DFT results

Formula; Case; Functional; Remark; Result
amorphous In-Ga-O with In:Ga = 2:1; "In atom (bonded to 5 O; 3.89 Å from the defect) at an O vacancy holding one H (charge +1; as H on metal; the missing O was bonded to 1 In and 2 Ga; nearest metals In at 1.6 Å, Ga at 1.9 Å, Ga at 3.2 Å, In at 3.2 Å and Ga at 3.3 Å)"; LAK on r2SCAN geometries; "such values missed their lab check, which had only other elements; a learned potential made the glass; includes a lasting rearrangement of the glass"; quadrupole coupling C_Q of ¹¹⁵In 136 MHz
amorphous In-Zn-O with In:Zn = 5:1; "In atom (bonded to 5 O; to 6 O without the defect; 3.43 Å from the defect) at an O vacancy (charge +2; the missing O was bonded to 4 In; nearest metals In at 2.3 Å, In at 2.7 Å, In at 2.7 Å, In at 2.8 Å and In at 3.4 Å)"; r2SCAN; "such values missed their lab check, which had only other elements; a learned potential made the glass; the sign means little, as η is near 1"; "quadrupole coupling C_Q of ¹¹⁵In 254 MHz; field-gradient asymmetry η 0.95"
amorphous In-Ga-Zn-O (In:Ga:Zn = 3:1:1); "In atom (bonded to 6 O; 2.32 Å from the defect) at interstitial H (charge +1; as a hydroxyl; nearest metals In at 2.3 Å, In at 2.6 Å, In at 2.7 Å, In at 2.9 Å and In at 3.3 Å)"; r2SCAN; "such values missed their lab check, which had only other elements; a learned potential made the glass; includes a lasting rearrangement of the glass"; "quadrupole coupling C_Q of ¹¹⁵In -97 MHz; field-gradient asymmetry η 0.60"
amorphous In-Ga-Zn-O (In:Ga:Zn = 1:1:2); "In atom (with a share of the trapped electrons; neighbours O at 2.17, 2.20 and 2.36 Å; nearest metal Zn at 2.91 Å; 2.06 Å from the defect) at an O vacancy holding one H (charge -1; as H on metal; the missing O was bonded to 2 In and 2 Zn; nearest metals Zn at 1.7 Å, Zn at 2.0 Å, In at 2.1 Å, In at 2.1 Å and In at 3.1 Å)"; HSE06 on r2SCAN geometries; "such values missed their lab check, which had only other elements; a learned potential made the glass; it may ionize in a larger cell; metals trap two of the electrons, and in HSE06 such forms are almost never as stable as charge +1"; "quadrupole coupling C_Q of ¹¹⁵In -353 MHz; field-gradient asymmetry η 0.46"
amorphous In-Ga-Zn-O (In:Ga:Zn = 3:2:1); "In atom (with a share of the trapped electrons; neighbours O at 2.16, 2.21 and 2.48 Å; nearest metal In at 2.97 Å; 3.63 Å from the defect) at an O vacancy holding one H (charge -1; as H on metal; the missing O was bonded to 1 In, 2 Ga and 1 Zn; nearest metals Ga at 1.8 Å, Ga at 2.2 Å, In at 2.5 Å, Ga at 3.0 Å and Zn at 3.2 Å)"; HSE06 on r2SCAN geometries; "such values missed their lab check, which had only other elements; a learned potential made the glass; it may ionize in a larger cell; metals trap two of the electrons, and in HSE06 such forms are almost never as stable as charge +1; includes a lasting rearrangement of the glass"; "quadrupole coupling C_Q of ¹¹⁵In 344 MHz; field-gradient asymmetry η 0.61"
amorphous In-Ga-O with In:Ga = 3:1; In atom (bonded to 6 O at 2.08 to 2.29 Å), defect-free, quenched sample 5; HSE06 on r2SCAN geometries; "such values missed their lab check, which had only other elements; a learned potential made the glass"; quadrupole coupling C_Q of ¹¹⁵In 310 MHz
amorphous In-Zn-O with In:Zn = 1:5; "In atom (bonded to 5 O; to 6 O without the defect; 2.82 Å from the defect) at interstitial H (charge -1; as H on metal; nearest metals Zn at 1.7 Å, In at 1.9 Å, In at 2.8 Å, Zn at 2.8 Å and Zn at 2.9 Å)"; r2SCAN; "such values missed their lab check, which had only other elements; a learned potential made the glass; usually not the lowest form at this charge"; "quadrupole coupling C_Q of ¹¹⁵In -197 MHz; field-gradient asymmetry η 0.35"
amorphous In-Ga-Zn-O (In:Ga:Zn = 2:1:1); "In atom (bonded to 5 O; 3.96 Å from the defect) at an O vacancy holding one H (charge -1; as H on metal; the missing O was bonded to 1 In, 1 Ga and 1 Zn; nearest metals Ga at 1.5 Å, In at 1.9 Å, Zn at 2.4 Å, Ga at 3.4 Å and Ga at 3.6 Å)"; HSE06 on r2SCAN geometries; "such values missed their lab check, which had only other elements; a learned potential made the glass; it may ionize in a larger cell; metals trap two of the electrons, and in HSE06 such forms are almost never as stable as charge +1"; quadrupole coupling C_Q of ¹¹⁵In 130 MHz
amorphous In-Ga-Zn-O (In:Ga:Zn = 4:1:1); "In atom (bonded to 5 O; 3.39 Å from the defect) at interstitial H (charge +1; as a hydroxyl; nearest metals Zn at 2.3 Å, Ga at 2.5 Å, In at 2.6 Å, In at 3.4 Å and In at 3.4 Å)"; LAK on r2SCAN geometries; "such values missed their lab check, which had only other elements; a learned potential made the glass; includes a lasting rearrangement of the glass"; quadrupole coupling C_Q of ¹¹⁵In 164 MHz
amorphous In-Zn-O with In:Zn = 1:1; "In atom (bonded to 5 O; to 6 O without the defect; 2.46 Å from the defect) at an O vacancy (charge 0; the missing O was bonded to 4 In; nearest metals In at 1.4 Å, In at 2.0 Å, In at 2.4 Å, In at 2.5 Å and Zn at 3.3 Å)"; HSE06 on r2SCAN geometries; "such values missed their lab check, which had only other elements; a learned potential made the glass"; quadrupole coupling C_Q of ¹¹⁵In 303 MHz
amorphous In2O3; "In atom (bonded to 4 O; 3.65 Å from the defect) at an O vacancy with one H 2.6 Å away (charge -1; as H on metal; the missing O was bonded to 4 In; the metals nearest to the vacant site are In at 1.8 Å, In at 2.1 Å, In at 2.3 Å, In at 3.0 Å and In at 3.9 Å)"; LAK on r2SCAN geometries; "such values missed their lab check, which had only other elements; a learned potential made the glass; it may ionize in a larger cell; metals trap two of the electrons, and in HSE06 such forms are almost never as stable as charge +1"; quadrupole coupling C_Q of ¹¹⁵In 381 MHz
amorphous In-Ga-O with In:Ga = 1:1; In atom (bonded to 5 O at 2.12 to 2.16 Å), defect-free, quenched sample 8; r2SCAN; "such values missed their lab check, which had only other elements; a learned potential made the glass"; "quadrupole coupling C_Q of ¹¹⁵In 281 MHz; field-gradient asymmetry η 0.34"
amorphous In-Ga-Zn-O (In:Ga:Zn = 2:1:2); "In atom (bonded to 4 O and 1 H; to 5 O without the defect; 1.89 Å from the defect) at an O vacancy holding two H (charge +2; as one H on metal and a hydroxyl; the missing O was bonded to 3 In and 1 Zn; nearest metals Zn at 1.9 Å, In at 2.1 Å, In at 2.2 Å, Ga at 3.7 Å and In at 3.8 Å)"; r2SCAN; "such values missed their lab check, which had only other elements; a learned potential made the glass"; "quadrupole coupling C_Q of ¹¹⁵In -111 MHz; field-gradient asymmetry η 0.52"
amorphous In-Zn-O with In:Zn = 2:1; "In atom (bonded to 5 O; 2.57 Å from the defect) at interstitial H (charge +1; as a hydroxyl; nearest metals Zn at 2.4 Å, In at 2.6 Å, In at 2.8 Å, In at 2.9 Å and In at 3.0 Å)"; r2SCAN; "such values missed their lab check, which had only other elements; a learned potential made the glass; the structure isn't a minimum in HSE06"; "quadrupole coupling C_Q of ¹¹⁵In -46 MHz; field-gradient asymmetry η 0.80"
amorphous In-Ga-O with In:Ga = 1:2; "In atom (bonded to 4 O and 1 H; to 5 O without the defect; 1.95 Å from the defect) at an O vacancy holding one H (charge +1; as H on metal; the missing O was bonded to 1 In and 2 Ga; nearest metals Ga at 1.7 Å, In at 2.2 Å, Ga at 2.4 Å, In at 3.2 Å and Ga at 3.6 Å)"; r2SCAN; "such values missed their lab check, which had only other elements; a learned potential made the glass"; "quadrupole coupling C_Q of ¹¹⁵In -94 MHz; field-gradient asymmetry η 0.39"
amorphous In-Ga-Zn oxide (In:Ga:Zn = 5:1:6); "In atom (bonded to 6 O; 2.81 Å from the defect) at interstitial H (charge -1; as H on metal; nearest metals In at 1.8 Å, In at 1.9 Å, In at 2.8 Å, Ga at 3.1 Å and In at 3.5 Å)"; HSE06 on r2SCAN geometries; "such values missed their lab check, which had only other elements; a learned potential made the glass; usually not the lowest form at this charge; includes a lasting rearrangement of the glass"; quadrupole coupling C_Q of ¹¹⁵In -118 MHz
amorphous In-Ga-Zn-O (In:Ga:Zn = 5:1:3); "In atom (bonded to 5 O; 3.93 Å from the defect) at an O vacancy holding one H (charge -1; as H on metal; the missing O was bonded to 3 In and 1 Zn; nearest metals In at 2.0 Å, In at 2.0 Å, Zn at 2.3 Å, In at 2.5 Å and In at 3.7 Å)"; r2SCAN; "such values missed their lab check, which had only other elements; a learned potential made the glass; it may ionize in a larger cell; metals trap two of the electrons, and in HSE06 such forms are almost never as stable as charge +1"; "quadrupole coupling C_Q of ¹¹⁵In 255 MHz; field-gradient asymmetry η 0.46"
amorphous In-Zn-O with In:Zn = 1:2; "In atom (bonded to 5 O and 1 H; to 5 O without the defect; 2.17 Å from the defect) at interstitial H (charge -1; as H on metal; nearest metals Zn at 1.6 Å, Zn at 1.9 Å, In at 2.2 Å, Zn at 3.0 Å and In at 3.4 Å)"; LAK on r2SCAN geometries; "such values missed their lab check, which had only other elements; a learned potential made the glass; usually not the lowest form at this charge"; quadrupole coupling C_Q of ¹¹⁵In 141 MHz
amorphous In-Ga-Zn-O (In:Ga:Zn = 1:3:2); "In atom (bonded to 5 O; 3.86 Å from the defect) at an O vacancy holding one H (charge -1; as H on metal; the missing O was bonded to 2 Ga and 1 Zn; nearest metals Ga at 1.6 Å, Zn at 1.7 Å, Ga at 1.9 Å, Ga at 2.9 Å and Zn at 3.4 Å)"; r2SCAN; "such values missed their lab check, which had only other elements; a learned potential made the glass; it may ionize in a larger cell; metals trap two of the electrons, and in HSE06 such forms are almost never as stable as charge +1"; "quadrupole coupling C_Q of ¹¹⁵In 270 MHz; field-gradient asymmetry η 0.56"
amorphous In-Ga-Zn oxide (In:Ga:Zn = 10:1:1); "In atom (bonded to 5 O; 2.87 Å from the defect) at interstitial H (charge +1; as a hydroxyl; nearest metals In at 2.8 Å, Zn at 2.8 Å, In at 2.9 Å, Ga at 3.4 Å and In at 3.7 Å)"; HSE06 on r2SCAN geometries; "such values missed their lab check, which had only other elements; a learned potential made the glass; includes a lasting rearrangement of the glass"; quadrupole coupling C_Q of ¹¹⁵In -284 MHz
amorphous phase of InGaZnO₄ (3 K/ps quench); "In atom (neighbours O at 2.04, 2.08, 2.10 and 2.12 Å; nearest metal Zn at 3.16 Å; 3.95 Å from the defect) at an O vacancy (charge +2; the missing O was bonded to 3 Ga; nearest metals Ga at 1.6 Å, Ga at 2.1 Å, Ga at 2.7 Å, Ga at 2.7 Å and In at 3.2 Å)"; r2SCAN; "such values missed their lab check, which had only other elements; a learned potential made the glass; includes a lasting rearrangement of the glass"; "quadrupole coupling C_Q of ¹¹⁵In -215 MHz; field-gradient asymmetry η 0.40"
amorphous In-Ga-Zn-O (In:Ga:Zn = 2:1:3); "In atom (bonded to 5 O; to 6 O without the defect; 2.37 Å from the defect) at an O vacancy holding one H (charge +1; as H on metal; the missing O was bonded to 2 In and 2 Zn; nearest metals Zn at 2.0 Å, In at 2.1 Å, In at 2.4 Å, Zn at 2.5 Å and Zn at 3.5 Å)"; HSE06 on r2SCAN geometries; "such values missed their lab check, which had only other elements; a learned potential made the glass"; quadrupole coupling C_Q of ¹¹⁵In 217 MHz